Calculated properties

HSE run on Tl₂SrCdCl₆ (space group R3̄, no. 148) finished: calculated smallest valence-to-conduction band separation at the same k-point = 5.24 eV, calculated band gap with SOC = 4.93 eV, calculated direct band gap with SOC = 4.94 eV
HSE run on KNaSrCl₄ (space group Imma, no. 74) finished: calculated smallest valence-to-conduction band separation at the same k-point = 6.15 eV, calculated band gap with SOC = 6.15 eV
r²SCAN run on K₂Y₄Cu₄Se₉ (space group C2/m, no. 12) finished: calculated smallest valence-to-conduction band separation at the same k-point = 1.09 eV
HSE run on C₄H₉Br₂NO₂ (space group P2₁2₁2₁, no. 19) finished: calculated smallest valence-to-conduction band separation at the same k-point = 5.66 eV, calculated band gap with SOC = 5.52 eV, calculated direct band gap with SOC = 5.52 eV
r²SCAN+rVV10 run on TlAu₃O₆ (space group C2/m, no. 12) finished: calculated smallest valence-to-conduction band separation at the same k-point = 1.56 eV, calculated band gap with SOC = 1.29 eV
r²SCAN run on Cu₃(PO₄)₂ (space group R3, no. 146) finished: calculated smallest valence-to-conduction band separation at the same k-point = 1.29 eV
HSE run on CsAgGa₂Cl₈ (space group P3̄, no. 147) finished: calculated smallest valence-to-conduction band separation at the same k-point = 4.73 eV, calculated band gap with SOC = 4.62 eV
HSE run on Mg₃CrH₇ (space group Cmcm, no. 63) finished: calculated smallest valence-to-conduction band separation at the same k-point = 1.11 eV
HSE run on Na₂AgNbS₄ (space group I4̄2m, no. 121) finished: calculated smallest valence-to-conduction band separation at the same k-point = 2.25 eV, calculated band gap with SOC = 2.23 eV
HSE run on CsCuCdO₂ (space group P2/c, no. 13) finished: calculated smallest valence-to-conduction band separation at the same k-point = 3.02 eV, calculated band gap with SOC = 2.79 eV
HSE run on Yb₂(C₃H₂O₆)₃·6H₂O (space group R32, no. 155) finished: calculated smallest valence-to-conduction band separation at the same k-point = 4.22 eV
HSE run on NaSr₂CeS₄ (space group P2/m, no. 10) finished: calculated smallest valence-to-conduction band separation at the same k-point = 2.64 eV